According to r2SCAN, GeNb2O6 [No. 146] has an in-plane (ab) electron effective mass of 3.4 m_e.
According to r2SCAN+rVV10, AgBrCl2 [No. 166] has an in-plane (ab) electron effective mass of 1.0 m_e and an electron effective mass along c of 0.21 m_e.
According to r2SCAN, Ca6InN5 [No. 193] has an in-plane (ab) electron effective mass of 0.44 m_e and an electron effective mass along c of 0.34 m_e.
According to r2SCAN, YIn2IO8 [No. 65] has an electron effective mass along a of 0.32 m_e, an electron effective mass along c of 0.34 m_e and a conduction-band effective mass along b of 0.37 m_e.
At the r2SCAN+U level, Cd2MnNbO6 [No. 12] shows an electron effective mass along c of 0.63 m_e and a conduction-band effective mass along b of 0.64 m_e.
According to r2SCAN+rVV10, C18H48Ge5 [No. 146] has an in-plane (ab) electron effective mass of 0.76 m_e and an electron effective mass along c of 1.4 m_e.
At the r2SCAN+rVV10 level, MnSbSe2I [No. 12] shows a conduction-band effective mass along b of 0.18 m_e, a conduction-band effective mass at 5° from [101] of 0.67 m_e and a conduction-band effective mass at 11° from [10−1] of 2.9 m_e.
According to r2SCAN, Ga2(HPO3)3 [No. 176] has an in-plane (ab) electron effective mass of 0.93 m_e and an electron effective mass along c of 0.74 m_e.
According to r2SCAN+rVV10, LiAgSn2Cl6 [No. 146] has an in-plane (ab) electron effective mass of 1.4 m_e and an electron effective mass along c of 1.3 m_e.
According to r2SCAN, Rb2PtO2 [No. 139] has an in-plane (ab) electron effective mass of 14 m_e and an electron effective mass along c of 12 m_e.
According to r2SCAN+rVV10, KCeSeS [R3m] has an in-plane (ab) electron effective mass of 12 m_e.
According to r2SCAN+rVV10, LiTl2CuSe2 [No. 72] has an electron effective mass along a of 0.19 m_e, a conduction-band effective mass along b of 0.29 m_e and an electron effective mass along c of 0.42 m_e.
According to r2SCAN+rVV10, Tl2Tb2HfS6 [No. 12] has a conduction-band effective mass along b of 0.38 m_e, a conduction-band effective mass at 4° from [101] of 1.9 m_e and a conduction-band effective mass at 5° from [10−1] of 2.6 m_e.
According to r2SCAN+rVV10, KIn(C2O4)2·4H2O [I41/a] has an in-plane (ab) electron effective mass of 7.0 m_e and an electron effective mass along c of 44 m_e.
At the r2SCAN level, CsKLiH3 [No. 11] shows an electron effective mass along c of 0.80 m_e, a conduction-band effective mass along b of 1.2 m_e and an effective mass of electrons normal to the (100) plane of 2.1 m_e.
According to r2SCAN, CaAg2V4O12 [No. 125] has an in-plane (ab) electron effective mass of 7.7 m_e and an electron effective mass along c of 5.3 m_e.
At the r2SCAN+rVV10 level, CsRb3Ag2Sb2 [No. 6] shows a conduction-band effective mass along b of 0.26 m_e, a me* (16° from [100]) of 0.53 m_e and a me* (16° from c*) of 0.68 m_e.
According to r2SCAN+U, CoV2O6·2H2O [Pnma] has an electron effective mass along a of 3.6 m_e, a conduction-band effective mass along b of 19 m_e and an electron effective mass along c of 43 m_e.
According to r2SCAN+rVV10, KNa2NbBr8 [P-1] has a me* (2° from [100]) of 1.8 m_e, an electron effective mass at 12° from the b axis of 2.7 m_e and a me* (2° from c*) of 14 m_e.
At the r2SCAN+rVV10 level, AgBrCl6 [No. 2] shows a conduction-band effective mass at 9° from [1−10] of 0.17 m_e, a me* (26° from [100]) of 2.2 m_e and a me* (15° from c*) of 8.3 m_e.
At the r2SCAN level, PbNpIrO6 [No. 163] shows an in-plane (ab) electron effective mass of 6.0 m_e and an electron effective mass along c of 3.3 m_e.
At the r2SCAN+rVV10 level, Rb4LaAc3S8 [No. 166] shows an in-plane (ab) electron effective mass of 0.68 m_e and an electron effective mass along c of 0.72 m_e.
At the r2SCAN level, Gd2SiO5 [P21/c] shows an electron effective mass along c of 23 m_e.
According to r2SCAN+rVV10, Sb6O5F8 [No. 1] has a me* (2° from [100]) of 0.95 m_e, a me* (13° from c*) of 4.7 m_e and an effective electron mass at 6° to the b* axis of 16 m_e.
According to r2SCAN+U, PbNi2F9 [No. 5] has a conduction-band effective mass along b of 1.8 m_e and an electron effective mass along a of 6.3 m_e.
At the r2SCAN+U level, NiAsO2 [No. 1] shows an electron effective mass along a of 0.79 m_e, a me* (19° from c*) of 4.7 m_e and a conduction-band effective mass at 22° from [1−1−1] of 13 m_e.
According to r2SCAN, K2GeCl4F2 [C2/m] has a conduction-band effective mass along b of 0.60 m_e, a conduction-band effective mass at 2° from the c axis of 0.70 m_e and an electron effective mass m* along a direction tilted 2° from the reciprocal axis a* of 1.5 m_e.
According to r2SCAN, KSr(CO3)F [No. 187] has an in-plane (ab) electron effective mass of 0.66 m_e and an electron effective mass along c of 0.56 m_e.
At the r2SCAN level, KGdMo2O8 [P-1] shows a conduction-band effective mass at 12° from [1−10] of 11 m_e, a conduction-band effective mass at 19° from [110] of 24 m_e and a conduction-band effective mass at 8° from the c axis of 43 m_e.
At the r2SCAN level, ScHTe [No. 187] shows an in-plane (ab) electron effective mass of 0.84 m_e and an electron effective mass along c of 0.38 m_e.
According to r2SCAN, RbNp(PO4)2 [No. 147] has an in-plane (ab) electron effective mass of 17 m_e.
According to r2SCAN+rVV10, BaLaAgTeSe2 [No. 63] has an electron effective mass along a of 0.45 m_e, an electron effective mass along c of 1.1 m_e and a conduction-band effective mass along b of 1.9 m_e.